Simulation summary

DFT-HSE06 run on Cl replacing O in the TiN(001) / a-ZrO₂ / TiN(001) stack with 5.2 O atoms per nm² in excess, site coordinated to 1 Ti and 2 Zr, 2.1 Å from the electrode's surface plane at interface 1, 8.6×10¹³ cm⁻² (remark: one site in one model) finished: electron transfer to the electrode from the defect (QTAIM/Bader), number of electrons = 0.30, net atomic charge of Cl from Bader analysis = -0.68 e
DFT-HSE06 run on Nb_Al substitutional defect in an Ru(0001)/amorphous Al₂O₃/Ru(0001) metal-insulator-metal stack, site coordinated to 3 O and 2 Ru, 2.1 Å from the electrode's surface plane at interface 1, 10.5×10¹³ cm⁻² (remark: one site in one model; run without spin) finished: electron transfer to the electrode from the defect (QTAIM/Bader), number of electrons = 0.20, net atomic charge of Nb from Bader analysis = 1.98 e